splitting of adsorbed TaNF₂ into adsorbed TaNF and one fluorine adatom on the nitrogen-terminated (10-11) plane of epsilon-phase TaN
functional: harmonic transition-state theory on optB88-vdW//rev-vdW-DF2
remark: the same calculation in rev-vdW-DF2 missed its lab check on barriers
log10 of the forward rate constant in s⁻¹ (200 °C): 5.5
log10 of the forward rate constant in s⁻¹ (300 °C): 6.8
log10 of the forward rate constant in s⁻¹ (400 °C): 7.7
log10 of the backward rate constant in s⁻¹ (300 °C, per site at unit coverages): 5.3

reaction Si(CH3)2(N(C(CH3)(NCH3))(CH3))* → Si(CH3)(N(C(CH3)(NCH3))(CH3))* + CH3* on Ru(0001)
functional: harmonic transition-state theory on optB88-vdW//rev-vdW-DF2
remark: the same calculation in rev-vdW-DF2 missed its lab check on barriers
log10 of the forward rate constant in s⁻¹ (200 °C): 8.3
log10 of the forward rate constant in s⁻¹ (300 °C): 9.2
log10 of the forward rate constant in s⁻¹ (400 °C): 9.8
log10 of the backward rate constant in s⁻¹ (300 °C, per site at unit coverages): 4.9